[DFT-PBEsol] trigonal In3Al3P5Sb (space group P3m1): lowest zone-centre optic mode frequency (negative when imaginary) = 27.31 1/cm
[MACE-MPA-0+D3(BJ) (machine-learned potential)] monoclinic Sc3AsS2Se4 (space group Cm), +2.25% [010] uniaxial strain: lowest zone-centre optic mode frequency (negative when imaginary) = 66.82 1/cm
[DFT-HSE06] tetragonal Ti3Cu2 (space group I4/mmm): volume = 14.9 Å3/atom
[DFT-HSE06] hexagonal La2NiCuGe2 (space group P-6m2): volume = 21.8 Å3/atom
[DFT-HSE06] ZrAgGa2 (space group P4/mmm), -1.5% biaxial strain in the (001) plane: volume = 17.3 Å3/atom
[PET-OMat-S (machine-learned potential)] trigonal Ni9InSb2 (space group P-3m1): bulk elastic modulus = 166 GPa
[DFT-r2SCAN] Nb5Zn (space group P-62m): volume = 17.8 Å3/atom
[PET-OMat-S (machine-learned potential)] tetragonal Sc2RuPd (space group P4/mmm): C44 = 47.53 GPa, Poisson's ratio (Hill) = 0.307, isotropic aggregate VP = 5.182 km s⁻¹, polycrystalline transverse sound velocity = 2.734 km s⁻¹, Debye temperature from elastic wave velocities = 351.5 K
[PET-OMat-S+D3(BJ) (machine-learned potential)] rhombohedral SnZnSe2 (space group R3m), pressure: 2 GPa: lowest zone-centre optic mode frequency (negative when imaginary) = 37.78 1/cm
[MS2] tetragonal Rb2MgCdAs2 (space group P-4m2) (remark: doubtful: it includes the strain energy of another functional's geometry): E_form = -0.57 eV atom⁻¹
[DFT-PBEsol] tetragonal CaAuZn2Pb (space group I4mm) (remark: without LO-TO splitting): highest Γ-point phonon frequency = 160 1/cm
[DFT-HSE06] LuZr2N3 (space group P-3m1): near-Fermi-level density of states (DOS, window half-width ≈ 0.2 eV) = 0.218 states/eV per atom
[DFT-PBEsol] monoclinic Sr2Ta2O7 (strontium pyrotantalate) (space group C2/m): electron effective mass m* = 2.03 m0
[HSE12+SOC] rhombohedral In5B2AsSb6 (space group R3m): calculated VBM–CBM gap = 0.00 eV
[DFT-PBEsol] tetragonal Nb3IrPd2 (space group P4/mmm) (remark: without LO-TO splitting): highest Γ-point phonon frequency = 228 1/cm
[PBEsol+SOC] orthorhombic PdNO2F6 (space group Cmmm), pressure: 1.5 GPa: magnetic moment per atom = 0.09 μB/atom